Computed values

At the hybrid DFT (HSE06) level, Th2TlH4 (space group I4/mcm) shows a theoretical energy gap of 0.00 eV.
At the phonons at Γ and the response to a field (r²SCAN+rVV10) level, Sn2SiTe6 (space group C2/c) (temperature: 600, bands: hse06, carriers: holes, doping: 19) shows a low-frequency dielectric constant used as input to AMSET of 14.5 and an effective phonon energy for polar optical scattering of 11 meV.
At the r²SCAN with the coupling to phonons level, Sc12Ni5In (space group Immm) shows a Sommerfeld constant γ from r2SCAN of 64.65 mJ/(mol K²).
According to r²SCAN+rVV10, the ε-indium monoselenide (11-24) surface has an E_surf of 0.71 J m⁻².
According to hybrid DFT (HSE06), YAl3N4 (space group Cm) has a theoretical energy gap of 3.72 eV.
According to DFT (r2SCAN), the Ga4SnSb2Te (110) surface (space group I-42m) has an E_surf of 0.53 J m⁻².
At the hybrid DFT (HSE06) level, AlMo2O6 (space group P42/mnm) shows a theoretical lowest direct bandgap of 1.10 eV and a volumetric mass density of 5.76 g/cm^3.
At the r²SCAN+U+rVV10 level, In2V2O7 (space group C2/m) shows a four-phonon contribution to the total scattering rate of heat-carrying phonons at 300 K (BTE, r2SCAN+U) of 7.7 %, a phonon mean free path at 50% cumulative lattice thermal conductivity at 300 K (BTE, r2SCAN+U) of 28.7 nm and a normalized lattice thermal conductivity κ_L/κ_L,bulk for 50 nm grains at 300 K (r2SCAN+U with dispersion) of 63.0 %.
At the hybrid DFT (HSE06) level, NaScCl4 (space group Pbcn) shows a net spin moment of 0.00 μB/atom.
At the DFT (r2SCAN) level, the (100) surface of Cu3In (space group Pmmn) shows an E_surf of 1.17 J m⁻².
According to DFT (PBEsol), Ta4N5 (space group I4/m) has a K_0 of 314 GPa.
According to DFT (r2SCAN), In4SbS8 (space group F-43m) has a K_0 of 49 GPa.
At the r²SCAN with independent particles and HSE06's gap level, wolframite-type MgWO4 (space group P2/c) (gap: HSE06, wavelength: 1000, thickness: 500) shows a spread of the absorption onset energy E_onset between polarisations of 0.21 eV, an α at λ = 1000 nm of 0.00 per μm, a theoretical maximum solar cell efficiency for a film 500 nm thick of 0.0 %, a high-frequency dielectric constant ε_∞ in the independent-particle approximation of 4.34 and a constringence of 29.8.
According to Boltzmann equation in r²SCAN, Bi4ZnO9 (space group P2/c) has a relative coherence contribution to the lattice thermal conductivity at 300 K (BTE, r2SCAN) of 25.43 %, a κ_L,max/κ_L,min (r2SCAN, 300 K) of 1.17, a lattice thermal conductivity along the least conductive direction at 300 K (r2SCAN) of 1.51 W/m·K, a mean phonon Γ/ω (r2SCAN, 300 K) of 3.4 % and a BTE-calculated mean phonon thermal conductivity κ_ph at 300 K using the r²SCAN functional of 1.60 W/m·K.
According to r²SCAN+DMFT at 600 K with no U on the anions, paramagnetic, from the conductivity under 0.5 eV, Ti4GeN3 (space group P63/mmc) has a plasma energy ħω_p from σ_1(ω) below 0.5 eV in dynamical mean-field theory of 4.80 eV.
At the Boltzmann equation in r²SCAN, with S's mass set to 79 level, Zn3SeS2 (space group Cc) (temperature: 300, mass of: S, mass: 79.0) shows a directionally averaged κ_L at 300 K from the r2SCAN phonon BTE with one element's mass altered of 18.92 W/m·K, a largest principal value of the r2SCAN BTE lattice thermal conductivity tensor at 300 K with the mass of one element artificially altered of 19.99 W/m·K, a lattice thermal conductivity along the least conductive direction at 300 K (BTE, r2SCAN, one element's atomic mass modified) of 18.00 W/m·K, a r2SCAN-BTE phonon thermal conductivity anisotropy factor (highest/lowest direction) at 300 K after changing the atomic mass of one element of 1.11, a direction-averaged κ_L at 300 K without isotope scattering (r2SCAN phonon BTE, modified atomic mass for one element) of 19.82 W/m·K and a mean relative phonon linewidth at 300 K (BTE, r2SCAN, one element's mass changed) of 0.77 %.
At the DFT (r2SCAN) level, MgGaAl (space group Pnma) shows a net spin moment of 0.00 μB/atom.
At the DFT (r2SCAN) level, the Sr2Zn7 (101) surface (space group Cmcm) (remark: perhaps lowered by a distortion) shows an E_surf of 0.59 J m⁻².
At the DFT (r2SCAN) level, the BeAl2S4 (100) surface (space group I-4) shows an E_surf of 0.69 J m⁻².
At the DFT (r2SCAN) level, Sr2CdWO6 (space group P21/c) shows a cell volume per atom of 13.7 Å^3/atom.
According to rev-vdW-DF2, TaTe3 (space group Cmcm) has a volumetric mass density of 8.81 g/cm^3, a ΔE vs. competing phases of 1 meV/atom and a density of states at the Fermi level of 0.48 per eV per atom.
According to r²SCAN+U, BaCuVO3(PO4) (space group Pnma) has a position of the strongest IR band of 823 cm^-1, an IR intensity of the strongest mode of 1905 km/mol per formula unit, a volume-normalized sum of all IR mode intensities of 55.12 km/mol per Å³, a strength of the most intense infrared absorption line normalised to the summed strength of all lines of 23 % and a maximum zone-center phonon frequency without the nonanalytic correction of 1310 cm^-1.
At the DFT (r2SCAN) level, HfAu2 (space group I4/mmm) shows a theoretical energy gap of 0.00 eV.
According to DFT (r2SCAN), Y4ThN5 (space group C2/m) has an elastic shear modulus of 114 GPa and an elastic modulus (E) of 279 GPa.